Relaxed structures from a DFT study of C on N's site in BN (F-43m)

They can include metastable forms and reference structures, such as a clean host or a free molecule. Learned potentials proposed many of the starting structures, and made any amorphous part.

A periodic cell (B108CN107, charge +1), relaxed in HSE06:
216
Lattice="0 10.8294 0 -10.8294 0 0 0 0 10.8294" pbc="T T T"
B -7.219 0.002 0.003
B -3.609 0 0
B -0.003 0.002 0.001
B -9.024 1.802 0.002
B -5.412 1.802 0.002
B -1.805 1.804 0
B -7.217 3.597 0.009
B -3.608 3.607 0.001
B 0 3.61 0
B -9.025 5.414 0.003
B -5.405 5.403 0.009
B -1.808 5.415 0.002
B -7.216 7.223 0.011
B -3.608 7.22 0.003
B -0.012 7.222 0.009
B -9.036 9.034 0.009
B -5.412 9.027 0.002
B -1.808 9.027 0.002
N -9.928 0.903 0.902
N -6.317 0.902 0.904
N -2.707 0.902 0.902
N -8.122 2.702 0.907
N -4.512 2.706 0.903
N -0.902 2.707 0.901
N -9.928 4.512 0.902
N -6.316 4.509 0.904
N -2.707 4.511 0.902
N -8.122 6.317 0.901
N -4.511 6.317 0.904
N -0.907 6.317 0.907
N -9.93 8.123 0.904
N -6.315 8.124 0.906
N -2.708 8.122 0.904
N -8.122 9.929 0.904
N -4.512 9.927 0.903
N -0.904 9.927 0.903
B -9.028 0.001 1.806
B -5.414 0 1.805
B -1.807 -0.001 1.804
B -7.22 1.803 1.807
B -3.61 1.803 1.804
B -0.003 1.803 1.802
B -9.025 3.608 1.804
B -5.413 3.607 1.806
B -1.807 3.607 1.802
B -7.218 5.414 1.804
B -3.608 5.411 1.806
B -0.002 5.414 1.804
B -9.025 7.222 1.804
B -5.412 7.22 1.807
B -1.807 7.22 1.807
B -7.219 9.027 1.807
B -3.609 9.025 1.805
B -0.003 9.026 1.806
N -8.123 0.903 2.708
N -4.513 0.902 2.707
N -0.904 0.901 2.706
N -9.929 2.706 2.706
N -6.318 2.707 2.709
N -2.708 2.706 2.706
N -8.123 4.512 2.707
N -4.513 4.511 2.708
N -0.904 4.51 2.706
N -9.927 6.316 2.707
N -6.316 6.317 2.706
N -2.707 6.316 2.708
N -8.122 8.123 2.706
N -4.511 8.122 2.707
N -0.903 8.121 2.709
N -9.928 9.926 2.708
N -6.317 9.928 2.707
N -2.707 9.926 2.707
B -7.219 0.002 3.608
B -3.61 -0.001 3.608
B -9.03 1.799 3.604
B -5.415 1.805 3.609
B -1.809 1.8 3.606
B -7.218 3.611 3.606
B -3.612 3.607 3.608
B -0.009 3.601 3.598
B -9.023 5.417 3.601
B -5.412 5.416 3.607
B -1.81 5.409 3.604
B -10.828 7.221 3.606
B -7.215 7.224 3.603
B -3.608 7.22 3.608
B -9.023 9.027 3.607
B -5.412 9.027 3.607
B -1.805 9.024 3.609
B -0.003 10.827 3.608
N -9.929 0.901 4.511
N -6.318 0.904 4.512
N -2.708 0.901 4.511
N -8.124 2.708 4.513
N -4.514 2.707 4.512
N -0.905 2.704 4.51
N -9.93 4.509 4.509
N -6.321 4.513 4.514
N -2.709 4.51 4.511
N -8.121 6.318 4.509
N -4.508 6.317 4.507
N -0.902 6.316 4.513
N -9.926 8.118 4.514
N -6.315 8.124 4.507
N -2.706 8.121 4.512
N -8.122 9.931 4.507
N -4.512 9.927 4.511
N -0.902 9.925 4.512
B -5.413 0.002 5.412
B -7.218 1.801 5.416
B -3.612 1.803 5.412
B -0.009 1.793 5.406
B -9.047 3.579 5.385
B -5.414 3.61 5.415
B -1.817 3.601 5.406
B -7.21 5.43 5.402
B -3.611 5.414 5.412
B -0.031 5.392 5.385
B -9.009 7.229 5.402
B -5.405 7.222 5.403
B -1.808 7.221 5.416
B -7.217 9.034 5.403
B -3.608 9.026 5.412
B 0 9.025 5.415
B -9.025 10.828 5.412
B -1.807 10.827 5.412
N -8.123 0.902 6.317
N -4.513 0.903 6.316
N -0.904 0.901 6.315
N -9.931 2.704 6.314
N -6.321 2.708 6.318
N -2.709 2.706 6.315
N -8.12 4.528 6.333
N -4.512 4.512 6.317
N -0.906 4.508 6.314
N -9.912 6.319 6.333
N -6.303 6.321 6.3
N -2.708 6.316 6.317
N -8.118 8.136 6.3
N -4.51 8.124 6.314
N -0.901 8.118 6.318
N -9.928 9.927 6.317
N -6.315 9.929 6.314
N -2.707 9.927 6.316
B -9.194 5.245 7.051
B -7.217 -0.001 7.219
B -3.608 0.002 7.217
B -9.023 1.795 7.221
B -5.412 1.802 7.22
B -1.811 1.799 7.215
B -7.21 3.596 7.234
B -3.611 3.608 7.219
B -0.031 3.579 7.199
B -5.411 5.414 7.219
B -1.814 5.416 7.221
B -7.197 7.242 7.169
B -3.61 7.222 7.219
B -0.014 7.229 7.234
B -9.025 9.028 7.219
B -5.404 9.035 7.209
B -1.808 9.027 7.22
B -0.002 10.828 7.219
N -9.927 0.901 8.121
N -6.316 0.901 8.122
N -2.707 0.903 8.121
N -8.121 2.703 8.123
N -4.508 2.702 8.122
N -0.903 2.707 8.12
N -9.914 4.526 8.123
N -6.303 4.494 8.126
N -2.708 4.512 8.121
N -4.513 6.317 8.122
N -0.906 6.318 8.123
N -9.945 8.136 8.126
N -6.301 8.138 8.132
N -2.709 8.123 8.122
N -8.122 9.926 8.122
N -4.51 9.929 8.121
N -0.907 9.931 8.122
C -7.972 6.467 8.272
B -9.025 -0.001 9.026
B -5.411 0.002 9.025
B -1.807 0.002 9.024
B -10.828 1.801 9.025
B -7.215 1.798 9.029
B -3.608 1.803 9.024
B -9.01 3.596 9.033
B -5.405 3.597 9.027
B -1.808 3.611 9.025
B -7.2 5.36 9.044
B -3.61 5.414 9.026
B -0.014 5.429 9.033
B -9.079 7.239 9.044
B -5.403 7.224 9.027
B -1.812 7.224 9.029
B -7.215 9.036 9.027
B -3.608 9.028 9.025
B -0.012 9.034 9.027
N -8.122 0.901 9.928
N -4.51 0.902 9.927
N -0.903 0.904 9.926
N -9.926 2.708 9.923
N -6.315 2.702 9.929
N -2.706 2.707 9.926
N -8.119 4.494 9.94
N -4.51 4.509 9.928
N -0.902 4.513 9.923
N -9.945 6.32 9.94
N -6.303 6.328 9.941
N -2.709 6.317 9.928
N -8.111 8.136 9.941
N -4.509 8.124 9.929
N -0.908 8.124 9.929
N -9.93 9.929 9.928
N -6.315 9.93 9.929
N -2.708 9.929 9.927

A periodic cell (B108CN107, net moment 1 μB), relaxed in HSE06:
216
Lattice="0 10.8294 0 -10.8294 0 0 0 0 10.8294" pbc="T T T"
B -7.219 -0.001 -0.001
B -0.001 0 -0.001
B -9.024 1.803 0.001
B -5.414 1.803 -0.001
B -1.805 1.804 -0.001
B -7.22 3.602 0.005
B -3.609 3.608 -0.001
B 0 3.609 0
B -5.411 5.411 0.002
B -1.807 5.415 0.001
B -3.61 7.22 -0.001
B -0.008 7.218 0.005
B -9.028 9.027 0.001
B -1.807 9.025 -0.001
N -9.928 0.902 0.902
N -6.317 0.901 0.902
N -2.707 0.902 0.902
N -8.122 2.702 0.907
N -4.512 2.706 0.902
N -0.903 2.707 0.902
N -9.928 4.51 0.903
N -6.316 4.509 0.904
N -2.707 4.511 0.902
N -8.123 6.316 0.9
N -4.51 6.316 0.904
N -0.908 6.317 0.907
N -9.93 8.123 0.904
N -6.317 8.122 0.902
N -2.708 8.122 0.902
N -8.122 9.929 0.904
N -4.512 9.927 0.901
N -0.904 9.927 0.902
B -9.025 0.001 1.804
B -5.414 -0.001 1.803
B -1.805 0 1.803
B -7.22 1.803 1.805
B -3.61 1.804 1.803
B -0.001 1.804 1.804
B -9.025 3.609 1.804
B -5.414 3.608 1.804
B -1.805 3.609 1.804
B -7.219 5.414 1.802
B -3.609 5.413 1.804
B -0.001 5.414 1.804
B -9.024 7.22 1.802
B -5.414 7.22 1.803
B -1.806 7.219 1.805
B -7.219 9.025 1.803
B -3.61 9.024 1.803
B -0.001 9.025 1.804
N -8.122 0.903 2.707
N -4.512 0.902 2.706
N -0.903 0.902 2.706
N -9.928 2.707 2.707
N -6.317 2.706 2.707
N -2.707 2.706 2.706
N -8.122 4.512 2.706
N -4.511 4.511 2.706
N -0.903 4.511 2.707
N -9.927 6.317 2.706
N -6.316 6.317 2.705
N -2.707 6.317 2.707
N -8.122 8.122 2.705
N -4.511 8.122 2.705
N -0.903 8.122 2.707
N -9.928 9.928 2.706
N -6.317 9.928 2.705
N -2.707 9.927 2.706
B -7.22 0.001 3.607
B -3.61 0 3.608
B -0.001 0 3.608
B -9.026 1.803 3.607
B -5.414 1.804 3.608
B -1.806 1.804 3.608
B -7.218 3.61 3.607
B -3.61 3.609 3.608
B -0.002 3.608 3.606
B -9.022 5.416 3.606
B -5.413 5.415 3.607
B -1.806 5.413 3.607
B -7.217 7.222 3.606
B -3.608 7.219 3.607
B 0.001 7.221 3.607
B -9.024 9.026 3.607
B -5.414 9.025 3.607
B -1.805 9.025 3.608
N -9.928 0.903 4.511
N -6.317 0.903 4.51
N -2.707 0.902 4.511
N -8.122 2.707 4.511
N -4.512 2.707 4.511
N -0.902 2.707 4.511
N -9.927 4.512 4.512
N -6.317 4.511 4.51
N -2.706 4.511 4.511
N -8.121 6.318 4.51
N -4.507 6.317 4.506
N -0.902 6.317 4.511
N -9.928 8.122 4.51
N -6.315 8.124 4.506
N -2.707 8.122 4.51
N -8.122 9.932 4.506
N -4.512 9.927 4.51
N -0.903 9.927 4.511
B -9.025 0 5.412
B -5.414 0 5.412
B -1.805 0 5.413
B -7.218 1.803 5.414
B -3.61 1.804 5.413
B -0.002 1.802 5.412
B -9.029 3.601 5.405
B -5.413 3.609 5.413
B -1.807 3.607 5.412
B -7.212 5.422 5.41
B -3.609 5.414 5.412
B -0.009 5.41 5.405
B -9.017 7.227 5.41
B -5.408 7.219 5.406
B -1.806 7.221 5.414
B -7.22 9.031 5.406
B -3.609 9.025 5.412
B 0 9.025 5.413
N -8.122 0.902 6.316
N -4.511 0.902 6.315
N -0.903 0.903 6.315
N -9.927 2.708 6.316
N -6.317 2.705 6.315
N -2.706 2.707 6.315
N -8.118 4.515 6.32
N -4.51 4.51 6.314
N -0.902 4.512 6.316
N -9.924 6.321 6.32
N -6.301 6.319 6.297
N -2.707 6.317 6.316
N -8.12 8.138 6.297
N -4.509 8.123 6.313
N -0.904 8.122 6.315
N -9.929 9.929 6.314
N -6.316 9.929 6.313
N -2.707 9.928 6.315
B -3.609 0.001 7.218
B -0.001 0 7.218
B -9.023 1.802 7.22
B -5.413 1.803 7.218
B -1.806 1.803 7.217
B -7.212 3.604 7.225
B -3.609 3.608 7.218
B -0.009 3.6 7.214
B -9.081 5.359 7.166
B -5.415 5.414 7.217
B -1.807 5.416 7.22
B -7.212 7.227 7.186
B -3.611 7.22 7.218
B -0.005 7.227 7.225
B -9.025 9.024 7.217
B -5.411 9.028 7.216
B -1.807 9.026 7.218
B -7.219 10.828 7.218
N -9.927 0.902 8.121
N -6.316 0.901 8.121
N -2.707 0.903 8.12
N -8.121 2.705 8.122
N -4.507 2.701 8.121
N -0.903 2.707 8.121
N -9.925 4.514 8.125
N -6.301 4.492 8.123
N -2.707 4.512 8.121
N -4.513 6.316 8.12
N -0.905 6.318 8.122
N -9.946 8.138 8.123
N -6.305 8.134 8.121
N -2.708 8.123 8.121
N -8.123 9.926 8.12
N -4.509 9.93 8.12
N -0.908 9.932 8.121
C -8.068 6.37 8.172
B -5.413 -0.001 9.023
B -1.807 0.001 9.023
B -7.217 1.802 9.025
B -3.608 1.803 9.023
B 0 1.803 9.025
B -9.018 3.604 9.031
B -5.408 3.602 9.022
B -1.806 3.61 9.025
B -7.213 5.378 9.028
B -3.611 5.414 9.024
B -0.005 5.421 9.031
B -9.061 7.225 9.028
B -5.416 7.219 9.022
B -1.808 7.222 9.025
B -7.22 9.022 9.022
B -3.61 9.025 9.023
B -0.008 9.031 9.022
B -9.024 10.827 9.024
N -8.122 0.901 9.927
N -4.511 0.901 9.926
N -0.903 0.903 9.926
N -9.928 2.705 9.926
N -6.315 2.702 9.928
N -2.707 2.706 9.926
N -8.12 4.493 9.941
N -4.51 4.509 9.927
N -0.904 4.511 9.926
N -9.946 6.319 9.941
N -6.307 6.318 9.935
N -2.708 6.317 9.927
N -8.121 8.132 9.935
N -4.511 8.123 9.926
N -0.907 8.124 9.928
N -9.93 9.929 9.927
N -6.316 9.928 9.926
N -2.708 9.928 9.926
B -3.61 -0.001 10.828
B -9.025 5.413 10.827
B -7.22 7.218 10.825
B -5.415 9.024 10.828

A periodic cell (B108CN107, charge -1), relaxed in HSE06:
216
Lattice="0 10.8294 0 -10.8294 0 0 0 0 10.8294" pbc="T T T"
B -7.218 0 -0.001
B -9.025 1.805 -0.001
B -7.224 3.61 -0.001
B 0 3.61 -0.001
B -5.414 5.42 -0.001
B -1.805 5.414 -0.001
B -3.609 7.22 -0.001
B 0 7.214 -0.001
B -9.019 9.025 -0.001
B -5.414 9.025 -0.001
N -9.928 0.902 0.903
N -6.316 0.903 0.903
N -2.707 0.902 0.902
N -8.122 2.702 0.906
N -4.512 2.707 0.902
N -0.904 2.706 0.903
N -9.929 4.509 0.905
N -6.316 4.511 0.904
N -2.708 4.511 0.903
N -8.122 6.317 0.902
N -4.507 6.317 0.906
N -0.907 6.317 0.906
N -9.928 8.123 0.904
N -6.314 8.125 0.905
N -2.707 8.123 0.903
N -8.121 9.932 0.906
N -4.511 9.928 0.903
N -0.903 9.927 0.902
B -9.023 0.001 1.804
B -5.414 0 1.804
B -1.804 0 1.803
B -7.22 1.804 1.804
B -3.61 1.805 1.803
B 0 1.805 1.804
B -9.025 3.609 1.804
B -5.415 3.611 1.803
B -1.805 3.61 1.804
B -7.22 5.415 1.801
B -3.609 5.415 1.804
B 0 5.414 1.804
B -9.023 7.219 1.801
B -5.414 7.22 1.804
B -1.805 7.219 1.804
B -10.828 9.023 1.803
B -7.218 9.025 1.804
B -3.609 9.024 1.804
N -8.122 0.902 2.706
N -4.511 0.902 2.706
N -0.903 0.902 2.706
N -9.928 2.706 2.707
N -6.316 2.706 2.706
N -2.707 2.706 2.706
N -8.122 4.511 2.706
N -4.511 4.511 2.706
N -0.904 4.511 2.707
N -9.928 6.317 2.706
N -6.316 6.317 2.706
N -2.707 6.317 2.706
N -8.122 8.123 2.706
N -4.511 8.123 2.707
N -0.904 8.123 2.706
N -9.928 9.928 2.706
N -6.316 9.928 2.707
N -2.707 9.927 2.706
B -7.22 0 3.608
B -3.61 0 3.609
B 0 0 3.609
B -9.023 1.804 3.608
B -5.414 1.805 3.609
B -1.804 1.805 3.609
B -10.828 3.611 3.61
B -7.218 3.609 3.608
B -3.609 3.61 3.609
B -9.023 5.415 3.611
B -5.414 5.414 3.608
B -1.805 5.415 3.608
B -7.22 7.219 3.611
B -3.609 7.219 3.608
B 0 7.22 3.608
B -9.025 9.025 3.608
B -5.415 9.023 3.61
B -1.805 9.024 3.609
N -9.928 0.903 4.51
N -6.316 0.902 4.51
N -2.707 0.902 4.511
N -8.121 2.702 4.506
N -4.511 2.706 4.51
N -0.903 2.707 4.511
N -9.928 4.511 4.509
N -6.314 4.509 4.507
N -2.707 4.511 4.51
N -8.122 6.317 4.511
N -4.507 6.317 4.506
N -0.907 6.317 4.506
N -9.929 8.125 4.507
N -6.316 8.123 4.509
N -2.708 8.123 4.51
N -8.122 9.932 4.506
N -4.512 9.927 4.511
N -0.904 9.928 4.51
B -9.025 0 5.413
B -1.805 0 5.414
B -10.828 1.806 5.415
B -7.218 1.805 5.413
B -3.609 1.805 5.414
B -9.019 3.609 5.413
B -5.414 3.609 5.413
B -1.803 3.611 5.415
B -7.218 5.414 5.42
B -3.609 5.414 5.413
B 0 5.42 5.413
B -9.025 7.22 5.42
B -5.414 7.214 5.413
B -1.805 7.22 5.413
B -7.225 9.025 5.413
B -3.611 9.023 5.415
B 0 9.025 5.413
B -5.415 10.828 5.415
N -8.122 0.902 6.315
N -4.511 0.902 6.315
N -0.904 0.903 6.315
N -9.928 2.705 6.315
N -6.314 2.703 6.313
N -2.707 2.706 6.315
N -8.121 4.497 6.301
N -4.508 4.509 6.313
N -0.905 4.511 6.315
N -9.942 6.317 6.301
N -6.302 6.317 6.301
N -2.707 6.317 6.315
N -8.122 8.137 6.301
N -4.51 8.123 6.315
N -0.906 8.125 6.313
N -9.929 9.931 6.313
N -6.316 9.929 6.315
N -2.708 9.928 6.315
B -3.609 0 7.219
B 0 0 7.218
B -9.023 1.807 7.219
B -5.414 1.805 7.218
B -1.805 1.804 7.219
B -7.218 3.616 7.218
B -3.609 3.609 7.218
B 0 3.61 7.224
B -9.019 5.42 7.223
B -5.421 5.414 7.218
B -1.802 5.415 7.219
B -10.822 7.22 7.218
B -7.224 7.214 7.224
B -3.612 7.219 7.219
B -9.025 9.018 7.218
B -5.414 9.025 7.224
B -1.805 9.025 7.218
B -7.22 10.827 7.219
N -9.927 0.902 8.121
N -6.316 0.902 8.121
N -2.707 0.902 8.121
N -8.122 2.707 8.121
N -4.507 2.702 8.121
N -0.907 2.702 8.121
N -9.942 4.497 8.121
N -6.302 4.497 8.121
N -2.707 4.511 8.121
C -8.122 6.317 8.121
N -4.512 6.317 8.121
N -0.903 6.317 8.121
N -9.942 8.137 8.121
N -6.302 8.137 8.122
N -2.707 8.123 8.121
N -8.122 9.927 8.121
N -4.507 9.932 8.121
N -0.907 9.932 8.121
B -5.414 0 9.024
B -1.805 0.001 9.023
B -7.22 1.807 9.023
B -3.609 1.804 9.023
B 0 1.805 9.024
B -9.025 3.616 9.024
B -5.414 3.609 9.018
B -1.805 3.609 9.024
B -10.822 5.414 9.024
B -7.224 5.42 9.018
B -3.612 5.415 9.023
B -9.019 7.215 9.018
B -5.421 7.22 9.024
B -1.802 7.219 9.023
B -7.218 9.018 9.024
B -3.609 9.025 9.024
B 0 9.025 9.018
B -9.023 10.827 9.023
N -8.122 0.902 9.927
N -4.511 0.903 9.927
N -0.904 0.902 9.927
N -9.929 2.703 9.929
N -6.316 2.705 9.927
N -2.708 2.706 9.927
N -8.122 4.497 9.941
N -4.509 4.511 9.927
N -0.906 4.509 9.929
N -9.942 6.317 9.941
N -6.302 6.317 9.941
N -2.707 6.317 9.927
N -8.121 8.137 9.941
N -4.508 8.125 9.929
N -0.905 8.123 9.927
N -9.928 9.929 9.927
N -6.314 9.931 9.929
N -2.707 9.928 9.927
B -3.609 0 10.828
B -5.415 1.806 10.827
B -1.805 1.805 10.828
B -3.611 3.611 10.827
B -9.025 5.414 10.822
B -7.218 7.22 10.822
B -1.803 9.023 10.827
B -10.828 10.828 10.827
